Calculations on LaCuTe2 [No. 14] with r2SCAN yield a crystal density of 6.70 g cm⁻³, an E_hull (compound itself excluded from the hull) of 30 meV per atom and a cohesive energy per atom of 4.28 eV/atom.

Calculations on PbSb2Te4 [No. 166] with r2SCAN+rVV10 yield a bulk modulus of 33 GPa.